Within DFT-r2SCAN, rhombohedral Cu3Zn2Al3 (01-12) (#166) is found to have a work function of 4.43 eV. Within DFT-r2SCAN, monoclinic PdZr2N3 (10-3) (#11) is found to have a work function of 5.01 eV. cubic Mn4OsPd27 (#221) was studied in DFT-r2SCAN, where its calculated band gap equals 0.00 eV. In experiments on BiO(NO3) (phase not stated), the density is 4.93 g/cm³ (298 K). Within optB86b-vdW, triclinic BiO(NO3) (#2) is found to have a density of 5.71 g/cm³. Within Boltzmann equation in r2SCAN+rVV10, with Cd's mass set to 200.6, monoclinic Hg2Cd2TeSe3 (#5) (temperature: 300, mass of: Cd, mass: 200.6) is found to have a mean lattice thermal conductivity at 300 K by the Boltzmann equation in r2SCAN, with one element's mass changed of 0.51 W/(m K), a lattice thermal conductivity in its best direction at 300 K by the Boltzmann equation in r2SCAN, with one element's mass changed of 0.54 W/(m K), a lattice thermal conductivity in its worst direction at 300 K by the Boltzmann equation in r2SCAN, with one element's mass changed of 0.48 W/(m K), a ratio of the best direction's lattice thermal conductivity to the worst's at 300 K by the Boltzmann equation in r2SCAN, with one element's mass changed of 1.13, a mean lattice thermal conductivity with one isotope of each element at 300 K by the Boltzmann equation in r2SCAN, with one element's mass changed of 0.51 W/(m K) and a mean width of the phonons, as a share of their frequency, at 300 K by the Boltzmann equation in r2SCAN, with one element's mass changed of 6.89 %. Within DFT-r2SCAN, hexagonal Mn3Fe2Ge3 (11-22) (#193) is found to have a work function of 4.34 eV. Within DFT-r2SCAN, Li8TlPb2BiO12 (P2) is found to have an energy above competing phases of 10 meV/atom. Bi2CdZnO4Cl2 (Pm) was studied in r2SCAN+D4, where its energy of formation equals -1.44 eV/atom. The neutral Ni vacancy in rhombohedral PbNi37O38 (#148) was studied in r2SCAN+U, where its change of the net moment by a vacancy equals 2 μB. orthorhombic Zn3IO5F3 (#65) was studied in G0W0@r2SCAN, where its calculated band gap by G0W0 equals 2.96 eV. monoclinic KSi8As3 (#11) was studied in DFT-r2SCAN, where its density equals 2.86 g/cm³, its energy above competing phases equals 39 meV/atom and its cohesive energy equals 4.06 eV/atom. In the lab, BaF2 (Fm-3m) shows a formation enthalpy of -287 kcal/mol (298 K). Within DFT-r2SCAN, hexagonal BaF2 (#189) is found to have an energy of formation of -4.16 eV/atom. Within DFT-r2SCAN, Ba4NiO5 (Immm) is found to have an energy of formation of -2.46 eV/atom. Within derived from r2SCAN, and from the RPA on the lowest face (on RPBE's orbitals, with r2SCAN's relaxation), cubic ScVRu2 (#225) is found to have a ratio of shear modulus times atomic spacing to surface energy by the RPA of 8.8. orthorhombic ordered Ba0.75Sr0.25Al2 (#25) was studied in DFT-r2SCAN, where its energy above competing phases equals 11 meV/atom and its states at Fermi level equals 0.12 per eV per atom. ThCr2Si2-type LaCo2P2 (#139) was studied in DFT-r2SCAN, where its energy of formation equals -1.01 eV/atom. Within the study of adsorption in HSE06+D4 (starting from r2SCAN's structures), cubic Nb3Ag (211) (#223) is found to have an adsorption energy of O by HSE06+D4 of -3.01 eV. Within DFT-r2SCAN, rhombohedral Ba2Mg14Pt8Cu21 (#166) is found to have a density of 7.97 g/cm³, an energy above competing phases of 59 meV/atom, a cohesive energy of 3.79 eV/atom and a states at Fermi level of 0.41 per eV per atom. cubic ScVFe2 (331) (#225) was studied in DFT-r2SCAN, where its work function equals 3.68 eV. Within DFT-r2SCAN, tetragonal SrTh2ON2 (#139) is found to have an energy of formation of -2.06 eV/atom. Within r2SCAN+rVV10, orthorhombic Sc3As2S (#71) is found to have an elongation of the equilibrium shape of 1.01, a flatness of the equilibrium shape of 1, a mean surface energy of the equilibrium shape of 0.87 J/m², a formation energy of a 5 nm particle of -1.666 eV per atom and a sphericity of the equilibrium shape of 0.81. rhombohedral Sc2AsSe (10-14) (#166) was studied in DFT-r2SCAN, where its surface energy equals 0.63 J/m2. The (-111) surface of Sc2HfGe4Se9 (P-1) (slab: large) was studied in the study of adsorption in HSE06 (starting from r2SCAN+rVV10's structures), where its adsorption energy of CO by HSE06 equals -0.52 eV. Within DFT-PBEsol, monoclinic CsRbSc4Hf6N12 (#10) is found to have a bulk modulus of 174 GPa. Within the study of a defect (r2SCAN, against HSE06's band edges), B replacing Si in tetragonal SiTe2 (#122) is found to have a dopant's formation energy in mid-gap of 1.08 eV. Within DFT-r2SCAN, monoclinic ScGaO3 (#12) is found to have an electronic permittivity of 3.85, a lowest optical vibration at Γ of 95 cm⁻¹ and a highest vibration at Γ, with the longitudinal shift of 798 cm⁻¹. Cu3PSe2S2 (Pmn21) was studied in the study of doping limits (r2SCAN, against HSE06's band edges), where its p-type doping limit above the valence-band top equals -0.99 eV and its n-type doping limit below the conduction-band bottom equals 1.00 eV. Within derived from a search for surface states (r2SCAN+rVV10), tetragonal Cu4ZrTe4 (#121) is found to have a share of the crystal's semilocal gap that the face keeps of 95 %. monoclinic Be2GeSiN4 (#7) was studied in TASK, where its calculated excess of the least direct gap over the band gap in TASK equals 0.00 eV. Within DFT-r2SCAN, H at an interstitial site in cubic Sc6Nb2C7 (#212) is found to have a binding energy of one added H atom of 1.31 eV, a volume that one added H atom takes up of -4.0 Å³ and a change of the cell's net moment with one H atom added of 0.00 μB. CdSiAs2 (Pca21) was studied in derived from a search for surface states (r2SCAN) (remark: may differ on a face or cut of like energy), where its share of the crystal's semilocal gap that the face keeps equals 85 %. Within DFT-r2SCAN, trigonal MgAl2Ge2 (0001) (#164) is found to have a work function of 2.82 eV.